Calculated properties

| formula | symmetry | system | theory | result |
|---|---|---|---|---|
| RuRhPtAl3 | Amm2 | -3% biaxial strain in the (001) plane | HSE06 | calculated bandgap 0.00 eV |
| ordered Ge0.125Si0.875 | P-4m2 | ε_[001] = -1.5%, uniaxial | GFN1-xTB (tight binding) | calculated bandgap 0.38 eV |
| InAlPBi | P2221 | - | mBEEF | heat of formation -0.17 eV/atom |
| TaNbCo6 | Fm-3m | +1% biaxial strain in the (110) plane | PBEsol | room-temperature resistivity 12.0 uOhm cm |
| LaY4Ag | P4/mmm | - | HSE06 | D(E) averaged from about 0.2 eV below to about 0.2 eV above EF 1.312 states/eV per atom; G_Hill 20.50 GPa; isotropic Young's modulus in the Voigt–Reuss–Hill (VRH) scheme 52.27 GPa; elastic stiffness constant C11 68.69 GPa; elastic stiffness constant C12 25.65 GPa; elastic stiffness constant C13 27.38 GPa |
| ordered PtS1.5Te0.5 | P3m1 | - | rev-vdW-DF2 | average volume per atom 20.2 Å^3/atom |
| TaWS3Te | P3m1 | - | rVV10 | softest optical mode frequency at q = 0 (negative if unstable) 21.61 cm⁻¹ |
| lithium azide | R-3m | - | PET-OMAD-S (machine-learned potential) | average volume per atom 10.8 Å^3/atom |